DFT results

1. SrRu2As2 (I4/mmm), (001) surface, ending in half a plane of Sr over As: r2SCAN outward shift δz of outer Sr atoms with respect to mid-slab -0.45 Å
2. Ba2H3Br(10-10) surface (P-3m1), outermost layer half a layer of HBr, subsurface BaH: r2SCAN outward shift δz of outer H atoms with respect to mid-slab -0.45 Å, outward shift δz of outer Br atoms with respect to mid-slab -0.21 Å
3. ordered Hg0.25Zn0.75Se(110) surface (Pmn21), outermost layer HgSe, subsurface ZnSe: r2SCAN+rVV10 outward shift δz of outer Se atoms with respect to mid-slab 0.08 Å, outward shift δz of outer Hg atoms with respect to mid-slab -0.51 Å
4. CsNH2SO3(10-2) surface (P21/c), outermost layer half a layer of H, subsurface N, half a layer of H and O: r2SCAN outward shift δz of outer H atoms with respect to mid-slab -0.01 Å
5. C10H8CoN8O2 (P-1), (100) surface, ending in half a plane of O2H2 over half a plane of H, CNH2 (out of C2N2H2), half a plane of C, H, CN (out of C2N2H2), half a plane of H, H, half a plane of O2H2 and N: r2SCAN+rVV10 outward shift δz of outer H atoms with respect to mid-slab -0.21 Å, outward shift δz of outer O atoms with respect to mid-slab -0.21 Å
6. schafarzikite-type MnSb2O4(110) surface, outermost layer O, subsurface Sb and O: r2SCAN+U outward shift δz of outer O atoms with respect to mid-slab -0.01 Å
7. CsTaB2O6 (Pmn21), (010) surface, ending in O over Cs and Ta: r2SCAN outward shift δz of outer O atoms with respect to mid-slab -0.04 Å
8. HgSn3SbP(100) surface (P21/m), outermost layer Sn, subsurface Hg: r2SCAN+rVV10 outward shift δz of outer Sn atoms with respect to mid-slab -0.09 Å
9. Co8Ge(100) surface (I4/mmm), outermost layer half a layer of Co2Ge, subsurface Co: r2SCAN outward shift δz of outer Co atoms with respect to mid-slab -0.22 Å, outward shift δz of outer Ge atoms with respect to mid-slab 0.00 Å
10. YRh2Si2 (I4/mmm), (103) surface, ending in Rh over Si: r2SCAN outward shift δz of outer Rh atoms with respect to mid-slab -0.22 Å
11. RbNaLi6Si2O8(001) surface (C2/m), outermost layer Rb, subsurface 2 O: r2SCAN outward shift δz of outer Rb atoms with respect to mid-slab -0.09 Å
12. La5Si2P2(110) surface (Cmce), outermost layer half a layer of La, subsurface La and Si: r2SCAN+rVV10 outward shift δz of outer La atoms with respect to mid-slab 0.01 Å
13. DyCu2Ge2(103) surface (I4/mmm), outermost layer Cu, subsurface Ge: r2SCAN outward shift δz of outer Cu atoms with respect to mid-slab -0.39 Å
14. Sc3N2(10-10) surface (P-3m1), outermost layer half a layer of Sc, subsurface ScN: r2SCAN outward shift δz of outer Sc atoms with respect to mid-slab -0.19 Å
15. vacancy-ordered double perovskite Rb2PdBr6 (Fm-3m), (110) surface, ending in 2 Br over Rb2PdBr2: r2SCAN+rVV10 outward shift δz of outer Br atoms with respect to mid-slab -0.05 Å
16. ordered Zr1.5Ti0.5Bi(011) surface (Immm), outermost layer half a layer of Ti, subsurface Bi: r2SCAN outward shift δz of outer Ti atoms with respect to mid-slab -0.54 Å